| Compound | Theory | Strongest IR peak position [cm-1] | IIR of the most intense line [km/mol per formula unit] | Volume-normalized sum of all IR mode intensities [km/mol per Å³] | Relative contribution of the strongest band to the total infrared intensity [%] | Maximum zone-center phonon frequency without the nonanalytic correction [cm-1] |
|---|---|---|---|---|---|---|
| alpha-BeCl₂ | r2SCAN+D3 | 492 | 624 | 16.36 | 58 | 696 |